Simulation summary

We ran r2SCAN+rVV10 on vacancy-compensated Ca-doped wurtzite AlN (Ca on 18.8% of cation sites, vacancies on 6.25% of N sites) (0 GPa, Al₃₉Ca₉N₄₅ quasirandom supercell, single configuration) (remark: not checked against measurements) and found that its a is 3.235 Å and its c lattice parameter is 4.988 Å.

When the reaction O-H* + Ru(tmm)(CO)3 → O-Ru(CO)3(tmm·H)* (Ru(tmm)(CO)3 = tricarbonyl(trimethylenemethane)ruthenium) on a-Ta₂O₅ (4.7 OH/nm²) (in-plane cell area 1.27 nm², pressure of the gas 10 Pa) is calculated with transition-state theory on ωB97M-V//r2SCAN+rVV10 (remark: r2SCAN+rVV10 missed its lab check on sticking probabilities; a lower path may exist; one patch of a glass that a learned potential made; the product can fall back, so it assumes a further step that takes 1 s; the slab has a lower form), the log10 of the site-normalized net reaction rate in s⁻¹ at 150 °C, with competing channels neglected is -3.8, the log10 of the site-normalized net reaction rate in s⁻¹ at 250 °C, with competing channels neglected is -5.7, the log10 of the site-normalized net reaction rate in s⁻¹ at 350 °C, with competing channels neglected is -7.1 and the log10 of the site-normalized net reaction rate in s⁻¹ at 450 °C, with competing channels neglected is -8.1.

We ran ωB97M-V/SMD//B3LYP-D4 on the aqueous cleavage of the Si-Si bond of Si(OH)3-SiH3 (a cluster model of silicon) by water (no further explicit waters, etchant at 1 mol/L, direct path with no adduct) (remark: this method missed its lab check) and found that its ΔG‡ component at 25 °C from the electronic energy in vacuum is 128.8 kJ mol⁻¹, its implicit solvation contribution to the free energy barrier at 25 °C is -9.3 kJ mol⁻¹, its zero-point component ΔE_ZPE of the Gibbs activation energy at 25 °C is 3.3 kJ mol⁻¹, its thermal enthalpy part of the Gibbs energy barrier at 25 °C is -1.9 kJ mol⁻¹ and its entropic component of the activation free energy (−TΔS, 25 °C) is 25.7 kJ mol⁻¹.

We ran rev-vdW-DF2 on a Cp overlayer on the (211) face of iridium (A = 1.09 nm²) (remark: not checked against measurements; a forced packing, past saturation) and found that its E_form per adsorbate (mean, 4.6 nm⁻², reference states CH₄(g), H₂(g)) is 4.89 eV and its E_form per adsorbate (mean, 5.5 nm⁻², reference states CH₄(g), H₂(g)) is 5.57 eV.

We ran PBEsol on rescaled r2SCAN geometries on one F atom captured by the Al monovacancy in cubic AuAl₂ (Fm3̄m) (F coordinated by 1 Al, vacancy formation energy included, F referenced to gas-phase F₂ and removed Al to elemental Al) (remark: not checked against measurements; it has a very soft mode at the vacancy, so its vibrations are rough) and found that its ZPE-corrected solution energy (ZPE from r2SCAN) is -0.59 eV.

When the reaction Si-O + HBr → Si-Br + H-O of one molecule with one Si-O bond in organosilicate glass (SiCOH) in porous form (methyl:Si = 2:3, cell formula Si₂₇C₁₈O₄₅H₅₄) (a single typical 1.62 Å bond between the attacked Si (bound to 4 O) and the leaving O (bound to 2 Si, bond angle 141°)) is calculated with rev-vdW-DF2 on r2SCAN+rVV10 geometries (remark: barely checked against measurements; the glass is a bond-switching model; probably about 0.2 eV too low, to judge by coupled cluster on molecules), the barrier height ΔE‡ relative to the infinitely separated molecule and glass is 1.11 eV and the barrier to reaction from the molecule's energetically most favourable state beside the bond is 1.43 eV.

We ran GGA-PBEsol on substitutionally doped TiO₂ (α-PbO₂ prototype, 16 formula units) with La occupying 1 of the Ti sites and F occupying 1 of the O sites (most favorable arrangement found, no external stress) (remark: the same calculation in r2SCAN+rVV10 missed its lab check; the rutile cell is partly reconstructed; the rutile cell can't hold a distortion that may lower it; the α-PbO2-type cell is partly reconstructed; these methods wrongly put other TiO2 phases below rutile; the α-PbO2-type cell's phonons weren't tested) and found that its energy difference ΔE relative to the rutile structure is -44.2 meV per formula unit.

We ran LAK on r2SCAN geometries on an O atom (bonded to 2 Ga and 1 Zn; to 1 In, 2 Ga and 1 Zn without the defect; 2.97 Å from the defect) at interstitial H (charge +1; as a hydroxyl; nearest metals Zn at 2.3 Å, In at 2.6 Å, Ga at 2.6 Å, Zn at 2.7 Å and In at 3.0 Å) in a-InGaZnO₄ (cooling rate 270 K/ps) (remark: such values missed their lab check; a learned potential made the glass) and found that its ¹⁷O QCC (C_Q) is 3.44 MHz.

We ran r2SCAN+rVV10//rev-vdW-DF2 on CH₃CCH(a) → CH₃CC(a) + H(a) on the Al-terminated (100) face of RuAl (remark: the same calculation in rev-vdW-DF2 missed its lab check; the program warned about an electronic state) and found that its activation energy from the adsorbed reactant is 0.77 eV.

We ran r2SCAN+rVV10 on few-layer WS₂ (5 layers, stacking order AbA-BcB-AbA-CaC-AcA) (atomic planes listed from the bottom, A/B/C for anions and a/b/c for cations) (remark: not checked against measurements) and found that its Eb per interface is 22.42 meV Å⁻², its dipole potential step (upper vacuum relative to lower vacuum) is 56.5 mV and its out-of-plane dipole moment per unit area P_2D (positive upward) is 0.500 pC/m.

We ran CCSD(T)//ωB97X-D3(BJ) on the gas-phase EI fragmentation SiO(OH) + e⁻ → [Si(OH)]⁺ + O + 2e⁻ (remark: not checked against measurements) and found that its thermodynamic threshold (T = 0 K) is 12.28 eV.

We ran HISS on the oxygen vacancy after F addition in the near-interface region of Al₂O₃ (amorphous) on In₂O₃(001) (bixbyite) (2.4 Å deep in bixbyite-phase In₂O₃, relative to interface 1) (remark: one site in one model; not checked against measurements) and found that its energy released on binding a free F atom, with the defect in charge state +1 both before and after is 6.12 eV, its BE w.r.t. free F atom (EF at bixbyite In₂O₃ VB edge, positive = bound) is 2.58 eV, its binding energy with respect to free atomic fluorine for a mid-gap Fermi level in bixbyite-type In₂O₃ (positive means favourable) is 4.36 eV and its BE w.r.t. free F atom (positive = bound, EF at bixbyite In₂O₃ CB edge) is 5.93 eV.

We ran r2SCAN molecular dynamics on a recoiling O atom in MgO (Fm-3m) (bonded to 6 Mg, 184-atom cell at 0 K, kicked about 3° off [110], 44° from pointing at a bonded neighbour, on a line that passes 0.2 Å from the O atom 3.0 Å ahead, one trajectory after a recoil of 20.6 eV) and found that its PKA displacement at t = 27.66 fs is 2.40 Å, its PKA displacement at t = 43.52 fs is 2.82 Å, its PKA displacement at t = 62.27 fs is 2.87 Å, its PKA displacement at t = 92.27 fs is 2.62 Å, its PKA displacement at t = 139.59 fs is 2.79 Å and its PKA displacement at t = 208.84 fs is 2.86 Å.

When tetragonal Nb₅Pd₄P₄ (I4/m) (r2SCAN-optimized geometry) is calculated with r2SCAN + Boltzmann transport with a constant mean free path (remark: not checked against measurements), the orbital contribution to the transverse MR ratio (3-axis avg., B·λ = 100 T·nm) is 2.6 %, the orbital contribution to the transverse MR ratio (3-axis avg., B·λ = 1000 T·nm) is 69 %, the ordinary (orbital) longitudinal magnetoresistance averaged over three axes at a field–mean-free-path product of 100 T nm is 1.1 % and the ordinary (orbital) longitudinal magnetoresistance averaged over three axes at a field–mean-free-path product of 1000 T nm is 22 %.

We ran PBEsol + spin-orbit coupling + Landauer transport on the hcp Ru(0001) / C11b WSi2(110) junction (listed from the bottom up, matched at 3:1 surface cells, strained by up to 2%, close-packed rows parallel) (remark: the same calculation in r2SCAN missed its lab check on sharp joins of pure metals; an idealized interface; sensitive to the cell, as the crystal has few channels) and found that its area-specific resistance is 14.3 fΩ m², its 1 − T̄ for electrons incident from the lower Ru (T̄ = mean transmission probability) is 96.8 %, its mean electron reflection probability, upper WSi₂ side is 60.3 % and its Landauer conductance per unit cross-sectional area is 0.05510 ×10¹⁵ S/m².

We ran PBE0-D3(BJ)//ωB97X-D3(BJ) on the gas-phase dissociation RuCl2(CO)3 → RuCl(CO)3 + Cl (remark: not checked against measurements) and found that its bond dissociation energy D_0 is 2.98 eV.

We ran B2GP-PLYP-D3(BJ)//ωB97X-D3(BJ) on the gas-phase ion-pair formation e⁻ + TiCl3(OEt) → TiCl2(OEt)⁺ + Cl⁻ + e⁻ (remark: not checked against measurements) and found that its thermodynamic threshold (T = 0 K) is 8.48 eV.

We ran r2SCAN+rVV10 on Sn-doped tetragonal HfO₂ (P42/nmc) with 12.5% of the cation sites substituted (0 GPa, Hf₂₈Sn₄O₆₄ quasirandom supercell, single configuration) (remark: not checked against measurements; the tetragonal cell is distorted, and is tetragonal only on average) and found that its BH is 190 GPa and its modulus of rigidity (Hill average) is 62 GPa.

When gaseous SiMe2I2 (name: diiododimethylsilane) is calculated with r2SCAN-D4//ωB97X-D3(BJ) (remark: not checked against measurements), the vertical ionization potential is 8.83 eV, the adiabatic ionization energy (rearranged cation) is 8.64 eV, the adiabatic electron affinity EA_ad is 0.93 eV and the vertical detachment energy of the anion is 2.23 eV.

We ran HSE on an added F atom (bonded to 1 Si at 1.60 Å; 0.4 Å into the amorphous SiO2 from the interface) at a Si dangling bond (backed by three C) with added F (charge 0; 0.2 Å into the 4H-SiC from the interface) in a stack of SiO₂ layer on the 4H-SiC(112̄0) surface (remark: one small model of the interface) and found that its ground-state intrinsic atomic orbital (IAO) charge on the fluorine atom is -0.52 e.

When one He atom in glassy Al₃O₃N (at the bottleneck of one cell, ring of 4 Al, 1 N and 3 O atoms, centered 1.7 Å from the nearest atom of the unperturbed glass, shortest He–Al distance 1.87 Å) is calculated with r2SCAN+rVV10 (remark: a learned potential made the glass), the distance covered in the barrier-crossing hop is 2.8 Å, the largest net host-atom displacement for the hop across the barrier is 0.2 Å, the Em of that single hop from its higher-energy site (coarser settings) is 0.25 eV and the barrier height of that single hop above the lower of its two minima, at coarser numerical settings is 1.39 eV.

When the intrinsic stacking fault (ISF) on (111) in cubic InAs (F4̄3m) (2% in-plane biaxial compression) is calculated with HSE06 on r2SCAN geometries, the electron potential-energy step across the fault, towards the cation face is 0.017 eV.

When the gas-phase reaction AsH2(OEt) → AsH3 + MeCHO is calculated with ωB97M(2)//PBE0-D3(BJ) (remark: not checked against measurements), the enthalpy of reaction at 298 K is 42.2 kJ mol⁻¹.

When gaseous TaCl4(dmp) (name: tetrachloro(3-dimethylaminopropyl)tantalum) is calculated with ωB97M-V//ωB97X-D3(BJ), the C 2p weight in the hole orbital created by vertical ionization is 49 %, the Cl 3p weight in the hole orbital created by vertical ionization is 22 %, the Ta 5d weight in the hole orbital created by vertical ionization is 14 %, the H 1s weight in the hole orbital created by vertical ionization is 7 % and the RMS radius of the orbital vacated by vertical ionization is 2.1 Å.

We ran G0W0@r2SCAN + r2SCAN relaxation energies on a copper interstitial in rhombohedral LiNbO₃ (R3c) (remark: a lower state may be missing; less sure for a partly filled d or f shell; the host's gap is unsure; the guest may have taken a host atom's site; a doubtful quasiparticle; not converged with the cell's size; not checked against measurements) and found that its trap level Et − Ev (+2/+1) is 3.71 eV.

We ran optB88-vdW//rev-vdW-DF2 on SiBr2I2 adsorbed on Si-terminated TaSi2(10-12) (remark: the same calculation in rev-vdW-DF2 missed its lab check) and found that its adsorption energy, with more negative values meaning stronger binding is -0.73 eV and its E_f (vs. HBr(g), SiH₄(g), HI(g), H₂(g)) is -3.63 eV.

When an isolated pair of neutral Mo and Tl atoms (lowest electronic state found, relative to the separate atoms) is calculated with scalar-relativistic r2SCAN (remark: not checked against measurements), the potential energy of interaction with the atoms 0.9 Å apart is 451.9 eV and the potential energy of interaction with the atoms 1 Å apart is 283.8 eV.

We ran ωB97M(2)//PBE0-D3(BJ) on the gas-phase reaction HfBr4 + HF → HfFBr3 + HBr (remark: not checked against measurements; the barrier from the reactants' complex may be much higher) and found that its single-step enthalpy of the transition state relative to separated reactants at 298 K is 10.7 kJ mol⁻¹.

We ran BEEF-vdW on rescaled rev-vdW-DF2 geometries on outward diffusion of H at the Si-terminated CoSi2(111) surface (the most weakly bound atom of an adsorbed layer of 10.1 H atoms/nm² (5 per cell), with the others left on the surface, from its most stable site 2.58 to 5.16 Å deep to that up to 2.58 Å deep) (remark: not checked against measurements; the thin clean slab is slightly more stable with its upper planes slid) and found that its Ea (overall, without ZPE) is 0.24 eV.

When the reaction [C2H3O2]* + MoO2Cl2 → Cl* + [C2H3O2]MoO2Cl* at a full inhibitor layer of acetic acid (bound by AcOH + OH* → C2H3O2* + H2O; 5.7 per nm²), less one molecule per cell, on wurtzite CoO(0001) with 5.7 bridging OH per nm² (a model of native cobalt oxide) (supercell area of 1.40 nm²) is calculated with rev-vdW-DF2//r2SCAN+rVV10 (remark: not checked against measurements; this method nearly closes the oxide's gap), the final-state energy with products adsorbed, relative to reactants at infinite separation is -0.49 eV.

When gaseous ZnEt2(OH2)⁺ (doublet, cation of: aquadiethylzinc) is calculated with ωB97X-D3(BJ), the highest Hirshfeld spin population on one ethyl ligand is 0.65 and the Hirshfeld spin population on the aqua ligand is 0.0.

When an O atom (bonded to 3 Ga; 3.49 Å from the defect) at interstitial H (charge -1; as a hydroxyl; nearest metals Ga at 2.2 Å, Ga at 2.7 Å, Ga at 3.0 Å, Ga at 3.2 Å and Ga at 3.3 Å) in non-crystalline Ga₂O₃ is calculated with HSE06 on r2SCAN geometries (remark: such values missed their lab check; a learned potential made the glass; metals trap two of the electrons, and in HSE06 such forms are almost never as stable as charge +1; includes a lasting rearrangement of the glass), the ¹⁷O QCC (C_Q) is 6.96 MHz.